Within r²SCAN, a neutral O interstitial in Pd3Se8 (R-3) (44-atom cell, from the pure elements) is found to have an energy of formation of -0.1 eV.

Within r²SCAN, a monoclinic Ca2Cu2Sn(010) slab (C2/c) (11.2 Å thick) is found to have an electronic density of states near the Fermi level (within about 0.4 eV) of 0.397 states/eV per atom.

Ta6Mo2W3Co (Immm) was studied in HSE12, where its electronic density of states near the Fermi level (within about 0.4 eV) equals 0.444 states/eV per atom and its formation energy referenced to the Immm phases of Ta6Mo5Co and Ta6W5Co equals 13.62 meV per atom.

V4InC2As (P-6m2) was studied in PET-OMat-S (machine-learned potential), where its formation enthalpy equals -0.5 eV/atom.